Task: estimate the rev-vdW-DF2 result for the band of the O-H stretch of weakly hydrogen-bonded OH bonded to Si (the higher in wavenumber of 2 such; one mode per cell) at the reacting site after the step O-Hf(C5H5)(OH)2* + H2O → O-Hf(OH)3* + CpH (earlier: HfCp(NMe2)3 binds at O-H and loses NMe2 as HNMe2, then H2O replaces the grafted group's NMe2 with OH, releasing HNMe2 (twice)) on hydroxylated α-cristobalite SiO2(101) (single silanols, 4.9 OH/nm²) (simulation cell of 1.6 nm²) (remark: not checked against measurements; the product may have lower forms).
Answer: IR intensity per cell from the dynamic dipole normal to the surface 0.7 km/mol